First-principles data

SevenNet-l3i5 (machine-learned potential) gives Pb$_2$TiSnO$_6$ (space group P4/mmm) (remark: without LO-TO splitting) a highest optical phonon frequency at Γ of 733 cm⁻¹.